First-principles data

With a hydrogen-like model (on r2SCAN+rVV10's band mass), we obtain for substitutional Pd on the Ag site in Ag3Sn2Ge3P6 in I-43m (remark: a hydrogen-like estimate) a depth of the deepest CTL from the closest band edge of 0.02 eV and an EA − EV of the dopant of 0.02 eV.
With r2SCAN+rVV10, against HSE06's band edges, we obtain for Sb on Sn's site in Sn3O4 in P21/c a depth of the deepest CTL from the closest band edge of 0.35 eV, a depth of the impurity donor level below the bottom of the conduction band of 0.35 eV and an acceptor CTL w.r.t. VBM of 2.44 eV.
Calculations on interstitial F in MgGa2GeN4 in I-42m with r2SCAN, against HSE06's band edges yield a depth of the deepest CTL from the closest band edge of 1.20 eV and an acceptor CTL w.r.t. VBM of 1.20 eV.
Calculations on substitutional Mo on the Th site in Th2Se5 in Pbcn with r2SCAN, against HSE06's band edges yield a depth of the deepest CTL from the closest band edge of 0.24 eV.
With r2SCAN+rVV10, against HSE06's band edges, we obtain for As on Se's site in SrHgSiSe4 in Ama2 a depth of the deepest CTL from the closest band edge of 0.80 eV, an acceptor CTL w.r.t. VBM of 0.80 eV, a classical energy barrier to non-radiative capture at the defect of 0.71 eV and an acceptor PL peak energy of 1.11 eV.
With a hydrogen-like model (on r2SCAN+rVV10's band mass), we obtain for substitutional Nb on the W site in 2H-tungsten(IV) sulfide (remark: a hydrogen-like estimate) a depth of the deepest CTL from the closest band edge of 0.09 eV and a niobium acceptor depth relative to the valence band edge of 0.09 eV.
Calculations on a Ga interstitial defect in Mg2Ti3O8 in P6_3mc with r2SCAN, against HSE06's band edges yield a depth of the deepest CTL from the closest band edge of 0.84 eV.
Calculations on Li on Zn's site in Zn2GeSiP4 in I-4 with a hydrogen-like model (on r2SCAN's band mass) (remark: a hydrogen-like estimate) yield a depth of the deepest CTL from the closest band edge of 0.04 eV and an acceptor CTL w.r.t. VBM of 0.04 eV.
Calculations on a H interstitial defect in half-Heusler yttrium platinum antimonide with r2SCAN+rVV10, against HSE06's band edges yield a depth of the deepest CTL from the closest band edge of 0.15 eV, a donor CTL below the CB minimum of 0.71 eV, an acceptor CTL w.r.t. VBM of 0.15 eV and a formation energy of H_i⁺ at the VBM of 1.60 eV.
With r2SCAN+rVV10, against HSE06's band edges, we obtain for K on Ba's site in Ba3Sn2S7 in P21/c a depth of the deepest CTL from the closest band edge of 0.75 eV, a donor CTL below the CB minimum of 2.67 eV and an acceptor CTL w.r.t. VBM of 0.75 eV.
With r2SCAN+rVV10, against HSE06's band edges, we obtain for substitutional As on the Se site in NbSe2Cl2 in P-1 a depth of the deepest CTL from the closest band edge of 0.75 eV, a donor CTL below the CB minimum of 1.76 eV and an EA − EV of the dopant of 1.12 eV.
With a hydrogen-like model (on r2SCAN+rVV10's band mass), we obtain for substitutional Sb on the Te site in CuHgInTe3 in Cm (remark: a hydrogen-like estimate) a depth of the deepest CTL from the closest band edge of 0.02 eV and an EA − EV of the dopant of 0.02 eV.
Calculations on a H interstitial defect in 2H-indium(II) selenide in P6_3/mmc with r2SCAN+rVV10, against HSE06's band edges yield a depth of the deepest CTL from the closest band edge of 0.42 eV, a donor CTL below the CB minimum of 0.42 eV, an acceptor CTL w.r.t. VBM of 0.78 eV and a formation energy of H_i⁺ at the VBM of 1.10 eV.
With r2SCAN, against HSE06's band edges, we obtain for substitutional P on the S site in ordered AgGaSe0.5S1.5 in C2 a depth of the deepest CTL from the closest band edge of 0.99 eV, an acceptor CTL w.r.t. VBM of 1.04 eV, a classical energy barrier to non-radiative capture at the defect of 1.12 eV and an acceptor PL peak energy of 0.87 eV.
Calculations on a F interstitial defect in Sr2Al2O5 in Ima2 with r2SCAN, against HSE06's band edges yield a depth of the deepest CTL from the closest band edge of 0.95 eV and an acceptor CTL w.r.t. VBM of 0.95 eV.
Calculations on Sb on Te's site in RbYTe2 in R-3m with r2SCAN+rVV10, against HSE06's band edges yield a depth of the deepest CTL from the closest band edge of 0.72 eV and an acceptor CTL w.r.t. VBM of 0.72 eV.